DFT results

Crystal	Symmetry	Method	Result
Ga₈Sc₂Zn	P4/mmm, No. 123	r2SCAN	width of hyperbolic range 0.00 eV; mean interband ε2 from 800 to 2500 nm 61
stannite Cu₂MgS₄Sn	-	r2SCAN	nearest neighbours (Cu–S) 2.31 Å; nearest neighbours (Sn–S) 2.43 Å; nearest neighbours (Mg–S) 2.45 Å
Cl₈SnV₃	R3̄m, No. 166	r²SCAN+U+rVV10	hole mass (in the ab plane) 3.9 m_e
Cs₂O₁₃V₅	I4mm, No. 107	r²SCAN+U shifted to the HSE06 gap	theoretical onset above band gap 0.03 eV; onset of direct absorption at 10 per μm 2.75 eV; direct absorption at 589 nm 0.00 per μm; efficiency of an ideal solar cell 0.5 μm thick by direct absorption 9.1 %
Pt₃WZn₂	P4/mmm, No. 123	r2SCAN	elastic constant (C11) 420 GPa; elastic constant (C12) 83.7 GPa; elastic constant (C13) 173 GPa; elastic constant (C33) 295 GPa; elastic constant (C44) 92.1 GPa; elastic constant (C66) 70.3 GPa
Cu₆NbS₈Ti	P4̄m2, No. 115	r2SCAN	field gradient Vzz (Ti) -0.08 ×10²¹ V/m²; field gradient's asymmetry (Ti) 0.00; quadrupole coupling size (Ti) 0.478 MHz; highest NQR line (Ti) 0.103 MHz; field gradient Vzz (Nb) 0.23 ×10²¹ V/m²; field gradient's asymmetry (Nb) 0.00
Cu₃La₂Pt	Pmm2, No. 25	r2SCAN	bulk modulus 83 GPa
C2H7ClN4O4S	P-1	HSE06	theoretical band gap 4.5 eV
GaMgSc	P6₃/mmc, No. 194	r2SCAN	nearest neighbours (Mg–Ga) 2.64 Å; nearest neighbours (Sc–Ga) 3.10 Å
gamma-BLi₃N₂	-	r²SCAN shifted to the HSE06 gap	refractive index at 589 nm (across c) 2.00; refractive index at 589 nm (along c) 1.88
F₂O₄V₃	P1̄, No. 2	HSE06	theoretical least direct gap 1.77 eV
Ba₂Sn	Fm3̄m, No. 225	r2SCAN	electrons per atom (filled shells, Ba 5p) 6.0; band centre from the valence band top (filled shells, Ba 5p) -14.18 eV; electrons per atom (filled shells, Sn 5s) 1.7; band centre from the valence band top (filled shells, Sn 5s) -6.10 eV; electrons per atom (filled shells, Sn 5p) 4.5; band centre from the valence band top (filled shells, Sn 5p) -0.74 eV
AuNSc₃	Pm3̄m, No. 221	r2SCAN	mean Bader charge (Sc) 1.61 e; mean Bader charge (Au) -2.81 e; mean Bader charge (N) -2.01 e
Cs2CaBr3Cl	Immm	r²SCAN + spin-orbit coupling	r2SCAN gap with the coupling 5.23 eV
Ba2Zn4Al3Sn	P-4m2	r2SCAN	states at Fermi level with spin-orbit coupling 0.40 per eV per atom
Sb₂Sc₆Se₃Sn	C2/m, No. 12	r2SCAN	nearest neighbours (Sc–Se) 2.80 Å; nearest neighbours (Sc–Sn) 2.86 Å; nearest neighbours (Sc–Sb) 2.88 Å